First-principles data

AlCl3 adsorbed on Al/Cu-terminated θ-CuAl2(101) was studied in rev-vdW-DF2, where its shortest bond from adsorbate Al to surface Cu equals 2.38 Å, its shortest bond from adsorbate Al to surface Al equals 3.04 Å, its shortest bond from adsorbate Cl to surface Al equals 2.29 Å and its longest Al-Cl bond length within the adsorbate equals 2.42 Å.